DFT-r2SCAN predicts that ZrAu in P4/nmm has a B0 of 137 GPa.
DFT-r2SCAN gives UNi5 in F-43m a B0 of 190 GPa.
DFT-r2SCAN gives Tl3InO6 in Ia-3 a B0 of 137 GPa.
DFT-r2SCAN gives NiCu4Zn in C2 a B0 of 165 GPa.
r2SCAN+rVV10 gives Cs2Dy2SeS3 in R-3m a B0 of 46 GPa.
DFT-r2SCAN predicts that BaTaO3 in Pm-3m has a B0 of 196 GPa.
r2SCAN+rVV10 gives FeW4(N3)23NF in P1 a B0 of 12 GPa.
r2SCAN+rVV10 gives NaPtIr2Te6 in P-31m a B0 of 38 GPa.
DFT-r2SCAN gives Ga36AsN35 in P3m1 a B0 of 190 GPa.
DFT-r2SCAN gives Ca3Y2SiS4 in C2/m a B0 of 63 GPa.
DFT-r2SCAN gives Ta15C13 in R-3m a B0 of 319 GPa.
r2SCAN+rVV10 predicts that InGa2O4F in R-3m has a B0 of 189 GPa.
DFT-r2SCAN predicts that Sc2AsS in P63/mmc has a B0 of 96 GPa.
r2SCAN+rVV10 gives BaLa2GeSe2 in Pmma a B0 of 54 GPa.
r2SCAN+rVV10 gives Ta2Te3 in C2/m a B0 of 43 GPa.
DFT-r2SCAN predicts that Zr3AsN3 in P63/mcm has a B0 of 143 GPa.
DFT-r2SCAN gives GdBiO3 in R-3 a B0 of 75 GPa.
r2SCAN+rVV10 gives HfNb3S2 in P4mm a B0 of 104 GPa.
r2SCAN+rVV10 gives Sc3AsS3 in I4132 a B0 of 72 GPa.
DFT-r2SCAN gives Ti3IrO in Cmcm a B0 of 207 GPa.
DFT-r2SCAN gives SrC2-II in C2/c a B0 of 48 GPa.
DFT-PBEsol gives CsSc2OTe2 in P4/mmm a B0 of 41 GPa.
r2SCAN+U gives Cu2ThO4 in I41/a a B0 of 179 GPa.
DFT-r2SCAN gives Be3TaN3 in P63/mmc a B0 of 259 GPa.
r2SCAN+U+rVV10 predicts that CuSeO4 in P-1 has a B0 of 63 GPa.
r2SCAN+U predicts that Na2Ni2Mo3O12 in P212121 has a B0 of 64 GPa.
DFT-PBEsol predicts that Co21Si2C6 in Fm-3m has a B0 of 303 GPa.
DFT-r2SCAN predicts that MgPt3O6 in Cmmm has a B0 of 212 GPa.
DFT-r2SCAN predicts that Sr4In in Pbcm has a B0 of 14 GPa.
DFT-r2SCAN predicts that NaBiO3 in Pnma has a B0 of 104 GPa.
DFT-r2SCAN predicts that Pd3AsS5 in P212121 has a B0 of 64 GPa.
DFT-r2SCAN predicts that Ni7Ge3 in C2/m has a B0 of 185 GPa.